Calculated properties

Crystal  Theory  Result
Cmcm Ta3N5(110) on R-3c Cr2O3(01-12)  r2SCAN+rVV10  work of separation 1.86 J/m²; shortest distance across 1.95 Å; interface dipole 0.36 eV
Cu$_{2}$CdSnTe$_{4}$(101) (I$\bar{4}$2m) on top of GdVO$_{4}$(100) (I4$_{1}$/amd)  r2SCAN+rVV10  work of separation 0.39 J/m²; shortest distance across 2.18 Å; interface dipole 0.38 eV
AgInS$_{2}$(110) (I$\bar{4}$2d) on top of AgGaSe$_{2}$(110) (I$\bar{4}$2d), coincidence cell 2  r2SCAN+rVV10  work of separation 1.06 J/m²; shortest distance across 2.29 Å; interface dipole 0.03 eV
ScPt$_{3}$(111) (Pm$\bar{3}$m) on top of ScRh$_{3}$(111) (Pm$\bar{3}$m)  r2SCAN+rVV10  work of separation 4.63 J/m²; shortest distance across 2.76 Å; contact potential 0.65 eV